Simulation summary

Be6Te5Se (Cm); DFT-PBEsol (remark: doubtful: it includes the strain energy of another functional's geometry); energy of mixing from BeSe and BeTe in the F-43m structure 13.32 meV/atom
ordered BeTe0.5Se0.5 (Cm); GFN1-xTB (tight binding); energy of mixing from BeSe and BeTe in the F-43m structure 36.06 meV/atom